Calculated properties

Calculations on Cl on O's site next to Mg on Al's site in alpha-Al2O3 (R-3c) (charge +1, spin 1/2, about C1 symmetry, nucleus: O with 3 Al at 1.86 to 2.02 Å, with the most spin) with r2SCAN on HSE06 geometries (remark: this charge is never the stable one; in a test radical the isotropic part was over 25% off the all-electron value) yield an a_iso(¹⁷O) of -80.8 MHz and an axial component of the ¹⁷O hyperfine tensor, (A∥ − A_iso)/2 of -93.3 MHz.
With r²SCAN, we obtain for F migration by the interstitial mechanism in Nb (Im-3m) (at the highest saddle for diffusion in three dimensions, F next to 4 Nb) a minimum F-Nb distance of 2.14 Å, a distance between the F atom and the closest Nb site of the perfect lattice of 1.86 Å and a F hop length of 1.66 Å.
Calculations on CH2OH(ads) on Ir(211) at a preadsorbed hfac coverage of 1.6 nm⁻² (1.82 nm² cell, hfac: hexafluoroacetylacetonate) with rev-vdW-DF2 yield a nearest-neighbour C_ads–Ir_surf distance of 2.06 Å, a nearest-neighbour O_ads–Ir_surf distance of 2.19 Å, a r(C–H) within the adsorbate of 1.10 Å, a r(C–O) within the adsorbate of 1.49 Å and a r(O–H) within the adsorbate of 0.98 Å.
With r²SCAN, we obtain for an O atom (bonded to 1 In, 1 Ga and 1 Zn; 3.76 Å from the defect) at interstitial H (charge -1; as a hydroxyl; nearest metals Ga at 2.5 Å, In at 2.6 Å, In at 2.7 Å, In at 3.0 Å and In at 3.2 Å) in amorphous 2:3:1 indium-gallium-zinc oxide (remark: not checked against measurements; a learned potential made the glass; it may ionize in a larger cell; metals trap two of the electrons, and in HSE06 such forms are almost never as stable as charge +1; without the cell's charged background, about 0.2 eV higher per unit of positive charge; with the core hole its sign may differ) an O 1s binding energy shift in the initial-state approximation, relative to the O mean in the pristine film of -0.27 eV and an O 1s BE shift (initial state only, same atom, defective minus pristine) of -0.27 eV.
Calculations on Cl on the O site adjacent to N on the O site in monoclinic gallium oxide (charge +1, spin 1/2, on the O site with 3 Ga at a mean 1.91 Å and the O site with 3 Ga at a mean 1.87 Å, about C1 symmetry, nucleus: Cl with 3 Ga at 2.28 to 2.41 Å, part of the defect, 3.15 Å from the atom with the most spin) with r2SCAN on HSE06 geometries yield a ³⁵Cl nuclear quadrupole coupling constant e²qQ/h of -14.4 MHz and an atomic spin population (Voronoi partitioning) of 0.005 electrons.
Calculations on oxygen interstitial close to the amorphous La2O3/amorphous SiO2 interface (layer: amorphous La2O3, distance from interface 1: 3.2 Å, bonded atoms: 4 La + 1 O (charge +2), 4 La (charge -2)) with TASK (remark: one site in one model; includes a wider rearrangement of the stack; the defect moves or rebonds away from this site; not converged with the cell's size; its depth differs with its charge; the same calculation in HSE06 missed its lab check) yield a defect effective U parameter centered on charge state 0 of 0.43 eV and a defect effective U parameter centered on charge state -1 of -0.95 eV.
With ωB97M-V//ωB97X-D3(BJ), we obtain for gaseous Mn(SiH3)Cp a lowest-energy spin multiplicity of 6.
With GGA-PBEsol, we obtain for the band of the Hf-N stretch of NH bonded to two Hf and Mo (mixed with the antisymmetric Hf-O stretch of OH bonded to two Hf; bend of OH bonded to two Hf and Mo; one mode per cell) at the reacting site after the step N-H* + MoO2Cl2 → N-MoO2Cl* + HCl on aminated m-HfO2(001) (bridging NH2: 3.8 nm⁻², bridging OH: 3.8 nm⁻²) (computational cell 1.1 nm² in area) (remark: not checked against measurements; the product may have lower forms; less sure, as it couples to atoms that were held; rough, from few k-points) an IR intensity per cell summed over both in-plane directions of 140 km/mol.
With ωB97M-V/SMD//B3LYP-D4 with no outer waters, we obtain for the aqueous species [Ru(NH3)4(H2O)2]^4+ (octahedral coordination, spin triplet) a HOMO energy of -12.661 eV, an E_LUMO (possibly a diffuse state) of -3.787 eV, a continuum solvation energy of -3294.8 kJ/mol and a dipole moment about the center of mass of 0.63 D.
With r2SCAN on HSE06 geometries, we obtain for Zn on the Ga site adjacent to a H interstitial in 3C-gallium phosphide (charge -1, spin 1/2, about Cs symmetry, nucleus: Zn with 4 P at 2.33 to 2.42 Å and 1 H at 2.44 Å, part of the defect, 3.89 Å from the atom with the most spin) (remark: this charge is never the stable one; the isotropic part lacks core polarization) a ⁶⁷Zn isotropic hyperfine interaction A_iso of 37.9 MHz and a Zn-67 anisotropic HFCC A_dip (A∥ = A_iso + 2A_dip) of 2.19 MHz.
With rev-vdW-DF2, we obtain for WCl6 adsorbed on Si-terminated tetragonal WSi2(112) precovered with 7.2 H per nm² (1.24 nm² cell) (remark: this method missed its lab check on clean surfaces; the layer rearranges into a higher form than its reference, and a lower one may exist; a ligand has nearly left the adsorbed molecule) an E_ads (negative if bound) of -1.91 eV.
Calculations on Fe on the Ga site adjacent to S on the N site in wurtzite gallium nitride (defect charge 0, Cs point symmetry) with RPBE at r2SCAN's lattice yield a mean S–Ga distance (defect S to 3 Ga neighbours) of 2.238 Å.
With B3LYP-D4/C-PCM, we obtain for the first transition state in the aqueous cleavage of the Ge-Ge bond of GeH2(GeH3)-GeH3 (a cluster model of germanium) by OH⁻ (no further explicit waters, etchant at 1 mol/L, associative path; at this point: Ge-O forms) a length of the Ge–Ge bond to the leaving group of 2.439 Å, a magnitude of the imaginary frequency ν‡ of 33 cm^-1, a bond-forming Ge–O distance of 2.217 Å and an angle θ between the incipient bond and the bond to the leaving group (LG) of 82 degrees.
Calculations on GaAlAs2 (P-4m2) with Se on 3.12% of the As sites (6.8×10²⁰ cm⁻³) (ordered alloy, periodic array of neutral dopants, at the undoped r2SCAN lattice, no spin-orbit coupling) with HSE06 on r2SCAN geometries (remark: not checked against measurements) yield an energy of the lowest split conduction-band-edge level in the doped crystal relative to the undoped edge of -0.192 eV, a spectral weight of the lowest level of the split conduction band edge of 32 %, a shift of the second-lowest split CBM level upon doping of -0.035 eV and an unfolded spectral weight of the second-lowest component of the split conduction band minimum of 63 %.
Calculations on acid attack by aqueous H3O⁺ on the silicon nitride model cluster SiF3-N(SiH3)2 with hydrolysis of its Si–N bond (no added explicit water, 1 mol L⁻¹ etchant, associative reaction path) with PBE0-D3(BJ)/SMD//B3LYP-D4 (remark: this method missed its lab check; with so few waters the barrier may be far off; ωB97M-V's Si-N barriers are far below those from measured etch rates) yield a Gibbs free energy of activation ΔG‡ at 25 °C for the greatest climb from the reactants or any previously reached minimum of 95.1 kJ/mol and a log10 of the Eyring rate constant per bond (s⁻¹) at 25 °C and 1 M etchant of -3.9.
Calculations on S diffusion along the coincidence interface of Rh(111) with Al-terminated α-Al2O3(0001) (matched at 3:1 surface cells, rotated by 30°, Al2O3 strained by -2.2% and -2.2%) with r²SCAN (remark: this method missed its lab check; an idealized interface; the cell's two interfaces act on each other across the thin layer) yield a segregation energy from the Rh lattice interior, most stable bulk site as reference (negative = stable segregation) of -1.15 eV.
With HSE06 ΔSCF on r2SCAN+rVV10 geometries, we obtain for an N atom (bonded to 2 C and Zr, and to Si of the surface) of intact adsorbed Zr(NMe2)4 on fluorine-terminated (101) surface of α-cristobalite SiO2 with 4.9 F atoms/nm² (adsorbed at an areal density of 0.61/nm²) (remark: its lab check passed, but had no case like this; at best metastable, as a reacted form is lower) a N 1s binding energy (referenced to the vacuum level of the adsorbate-free surface, calibrated to one measured line) of 405.38 eV.
With r²SCAN, we obtain for CdTe (F-43m) at a substitutional Cl doping level of 9.0×10²⁰ cm⁻³ (Te-site dopant fraction x = 6.25%) (r2SCAN+rVV10-optimized lattice of the undoped material, ordered uncharged dopants) (remark: not checked against measurements; rough, as the carriers share unlike valleys) a mean linear eigenstrain of the cell of 0.014 %, a (Δa/a)/N_dopant of 0.15 Å^3 and a computed strain-induced band-gap shift (dopant lattice strain only) of -0.001 eV.
Calculations on gaseous SiH2Et (name: ethyldihydridosilicon) with binary-encounter-Bethe (BEB) theory on Hartree-Fock orbitals with an ωB97M-V threshold (remark: this method missed its lab check) yield a maximum total electron-impact ionization cross section of 9.81 Å².
With r²SCAN, we obtain for an O atom (bonded to 4 In; 2.98 Å from the defect) at an O vacancy (charge 0; the missing O was bonded to 3 In; nearest metals In at 1.9 Å, In at 1.9 Å, In at 2.5 Å, In at 3.0 Å and Ga at 3.4 Å) in amorphous 3:2:1 indium-gallium-zinc oxide (remark: not checked against measurements; a learned potential made the glass; with the core hole its sign may differ) an O 1s binding energy shift in the initial-state approximation, relative to the O mean in the pristine film of 0.71 eV and an O 1s BE shift (initial state only, same atom, defective minus pristine) of 0.43 eV.
With r2SCAN+rVV10, we obtain for the reaction SiH2Cl* → SiH2* + Cl* (further dissociation; following SiH2Cl2 → SiH2Cl* + Cl*; the grafted Si is bonded to three Ta of the surface) on pristine Ta(110) surface (slab model with a 1.23 nm² lateral cell) (remark: its electronic state is in doubt) a ZPE contribution to the activation energy of -0.03 eV and a ZPE(final state) − ZPE(initial state) of 0.01 eV.
With B3LYP-D4/C-PCM, we obtain for the first TS of the aqueous Sn(OH)3-OSn(OH)3 + H3PO4 reaction (Sn-O bond breaking, cluster model of SnO2) (6 further explicit waters, etchant at 1 mol/L, a path on which the metal first binds the new group; at this point: Sn-O forms) a Sn-O bond distance (bond to the leaving group) of 2.069 Å, a magnitude of the imaginary frequency ν‡ of 73 cm^-1, a bond-forming Sn–O distance of 3.285 Å and an angle θ between the incipient bond and the bond to the leaving group (LG) of 68 degrees.
With DD-r2SCAN, we obtain for C on Si's site next to interstitial Co in diamond cubic Si (Fd-3m) (net spin 2 μB at charge +1 and 1 μB at charge 0) (remark: the pair isn't bound at some charges; such values missed their lab check) a vertical emission energy for radiative capture of an electron by the defect in charge state +1 of 0.39 eV, a vertical photoionisation energy for electron release from charge state 0 of 1.03 eV, a vertical emission energy for radiative hole capture at charge state 0 of 0.12 eV and an optical ionization energy (vertical) for hole detrapping from charge +1 of 0.76 eV.
Calculations on the aqueous oxidation of the Ge-H bond in GeH3-H by H2O2 with HF (3 additional explicit water molecules, 1 M preassociated etchant, single-step oxidation) with LC-ωPBE-D3(BJ)/SMD//B3LYP-D4 (remark: this method missed its lab check) yield a ΔG of the reactant complex vs. separated reactants (25 °C) of 21.3 kJ/mol, a transition-state free energy relative to infinitely separated reactants at 25 °C (Ge–O and H–O bonds form as Ge–H and O–O bonds break) of 173.7 kJ/mol and a ΔG(separated reactants → product complex) at 25 °C of -348.1 kJ/mol.
With HSE, we obtain for Nb on the Zr site in baddeleyite (zirconia) (charge 0, spin 1/2, about C1 symmetry, nucleus: Zr with 7 O at 2.04 to 2.28 Å, 3.32 Å from the atom with the most spin) (remark: hardly checked against measurements for such a metal; the isotropic part is numerically unsure by about 3 MHz; the isotropic part lacks core polarization) a ⁹¹Zr Fermi contact term A_iso of -4.01 MHz.
Calculations on Zn on the C site in AlCTa2 (P6_3/mmc) with r²SCAN yield a Zn magnetic moment of 0 μ_B, an Ω_rel of 13.6 Å^3 and a minimum Zn-Ta distance of 2.36 Å.
Calculations on sigma-9 (114)[1-10] symmetric tilt grain boundary in bcc Mo containing V (Γ = 1/0.84 atoms/nm²) with GGA-PBEsol (remark: only its sign in r2SCAN was checked against measurements) yield a Rice-Wang ΔW_sep per solute, most favorable free-surface site on either side of the fracture (< 0 embrittling) of 0.12 eV.
With r2SCAN+rVV10//rev-vdW-DF2, we obtain for the elementary step Al(C2H5)2(Cp)* -> Al(C2H5)2* + (Cp)* on the Al/Ni-terminated NiAl(110) slab (remark: the same calculation in rev-vdW-DF2 missed its lab check; an adsorbate's ring lies on the surface, and has nearly left its metal; no saddle was found on the path) a barrier along the proposed path, relative to the adsorbed reactant of 0.20 eV.
Calculations on an O atom (in C2H5O; bonded to C, and to Y of the surface; accepting 2 H bonds from O) of reacted EtOH (split into C2H5O (on Y) and H (on O)) on hydroxylated bixbyite Y2O3(111) substrate with 3.1 × 10¹⁴ bridging OH groups/cm² (adsorbed at an areal density of 0.52/nm²) with HSE06 ΔSCF on r2SCAN+rVV10 geometries (remark: its lab check passed, but had no case like this; other products may be lower) yield an O 1s binding energy (referenced to the vacuum level of the adsorbate-free surface, calibrated to one measured line) of 534.03 eV and an O 1s CLS relative to the substrate component of 1.22 eV.
Calculations on an Cl-containing N vacancy near the interface of a SiO2 layer on Si3N4 (at a depth of 1.1 Å in amorphous SiO2 from interface 1) with r²SCAN (remark: one site in one model; the same calculation in HSE06 missed its lab check) yield a (+2/0) charge transition level above the VBM of amorphous Si3N4 of 1.42 eV.
With transition-state theory on r2SCAN+rVV10, we obtain for an individual cobalt adatom on the surface of monolayer 1T-PtS2 (remark: this method missed its lab check on barriers; may depend on the cell and k-mesh; assumes that the spin changes freely along the path) a hopping rate per path in the easiest direction at 25 °C of 1.3e+09 s⁻¹, a hopping rate per path in the easiest direction at 100 °C of 6.9e+09 s⁻¹, a hopping rate per path in the easiest direction at 250 °C of 4.5e+10 s⁻¹ and a hopping rate per path in the easiest direction at 400 °C of 1.3e+11 s⁻¹.
With PBE0-D3(BJ) on r2SCAN+rVV10 geometries, we obtain for one Kr atom in amorphous Zr2Al2O7 network (in the limiting constriction of one cell, whose centre lies 0.89 Å from the nearest atom of the undistorted network, shortest contact 2.59 Å for Kr···O) (remark: not checked against measurements; a learned potential made the glass; bonds of the glass change; the gas only turns or shifts at the saddle; a lower path may be missing) an activation energy for permeation, from the gas phase to the top of the easiest path through the glass of 6.02 eV and a diffusion barrier (highest point on the lowest-barrier path through the glass, relative to the lowest-energy site) of 2.29 eV.